DFT results

1. non-crystalline Se-In-Sb (18 at.% In and 6 at.% Sb, balance Se): r2SCAN+rVV10 (remark: a learned potential made the glass) dielectric constant (electronic part) 9.32, static dielectric constant 20.2
2. non-crystalline tin indium aluminum oxide (Sn<sub>0.68</sub>In<sub>0.21</sub>Al<sub>0.11</sub>O<sub>1.84</sub>): r2SCAN+rVV10 (remark: a learned potential made the glass) dielectric constant (electronic part) 4.21, static dielectric constant 14.8
3. non-crystalline Si-P-O (cation ratio Si:P = 87:13): r2SCAN+rVV10 (remark: a learned potential made the glass; the cells have voids) dielectric constant (electronic part) 2.14, static dielectric constant 3.88
4. non-crystalline silicon strontium aluminum oxide (Si<sub>0.52</sub>Sr<sub>0.35</sub>Al<sub>0.13</sub>O<sub>1.585</sub>): r2SCAN+rVV10 (remark: a learned potential made the glass) dielectric constant (electronic part) 2.51, static dielectric constant 8.19
5. non-crystalline SiLaON (27.5 at.% Si, 13.5 at.% La, 26.6 at.% O and 32.5 at.% N): r2SCAN+rVV10 (remark: a learned potential made the glass) dielectric constant (electronic part) 4.05, static dielectric constant 14.3
6. amorphous Hf52Al48 oxide: r2SCAN+rVV10 (remark: a learned potential made the glass) dielectric constant (electronic part) 3.76, static dielectric constant 14.4
7. non-crystalline hafnium tantalum silicon oxide (Hf<sub>0.36</sub>Ta<sub>0.33</sub>Si<sub>0.31</sub>O<sub>2.165</sub>): r2SCAN+rVV10 (remark: a learned potential made the glass) dielectric constant (electronic part) 3.53, static dielectric constant 12.6
8. non-crystalline boron silicon calcium oxide (B<sub>0.69</sub>Si<sub>0.23</sub>Ca<sub>0.08</sub>O<sub>1.575</sub>): r2SCAN+rVV10 (remark: a learned potential made the glass) dielectric constant (electronic part) 2.30, static dielectric constant 4.63
9. non-crystalline tantalum zirconium hafnium silicon oxide (Ta<sub>0.32</sub>Zr<sub>0.31</sub>Hf<sub>0.25</sub>Si<sub>0.12</sub>O<sub>2.16</sub>): r2SCAN+rVV10 (remark: a learned potential made the glass) dielectric constant (electronic part) 4.01, static dielectric constant 17.1
10. non-crystalline Si<sub>0.456</sub>C<sub>0.544</sub>:H (21 at.% H, density 2.476 g/cm³): r2SCAN+rVV10 (remark: a learned potential made the glass) dielectric constant (electronic part) 6.49, static dielectric constant 9.59
11. non-crystalline silicon boron oxide (Si<sub>0.67</sub>B<sub>0.33</sub>O<sub>1.835</sub>): r2SCAN+rVV10 (remark: a learned potential made the glass) dielectric constant (electronic part) 2.17, static dielectric constant 3.73
12. non-crystalline silicon boron calcium oxide (Si<sub>0.71</sub>B<sub>0.21</sub>Ca<sub>0.08</sub>O<sub>1.815</sub>): r2SCAN+rVV10 (remark: a learned potential made the glass; the cells have voids) dielectric constant (electronic part) 2.22, static dielectric constant 4.51